formula  space group  system  functional  remark  result
Rb<sub>2</sub>Ag<sub>2</sub>HfS<sub>4</sub>  C222  -  HISS+SOC  without LO-TO splitting  top zone-centre optical mode 382 cm⁻¹
La<sub>2</sub>YGe  P4/mmm  -  hybrid DFT (HSE06)  -  volume per atom 28.2 Å³ per atom
PtSe2O8  C2/m  -  optB88-vdW  -  m<sub>e</sub>* 1.81 mₑ
BeZn<sub>2</sub>CdSe<sub>4</sub>  P-42m  -  DFT-PBEsol  -  bulk modulus K 64 GPa
NaAgFeBr<sub>4</sub>  P2/m  -  PBEsol+DMFT  -  largest paramagnetic-state d-shell local moment at long times 3.893 μ_B; maximum instantaneous local moment of a d shell 3.907 μ_B
Ti<sub>3</sub>NbPd<sub>8</sub>  C2/m  -  DFT-PBEsol  -  formation enthalpy -0.59 eV/atom
CsPSSe2  Immm  -1.6% uniaxial strain along [100]  DFT-PBEsol  -  lowest Γ-point phonon frequency excluding acoustic modes (imaginary reported as negative) 27.26 cm⁻¹
Sc2Zr2SiGe3As4  Fmm2  -  DFT-PBEsol  -  density of states within about 0.4 eV of the Fermi energy 0.512 states/eV per atom; highest Gamma-point phonon wavenumber of the calculated cell 278.0 cm⁻¹; formation energy referenced to the P4mm phases of ScZrGe<sub>2</sub>As<sub>2</sub> and ScZrSi<sub>2</sub>As<sub>2</sub> 2.807 meV per atom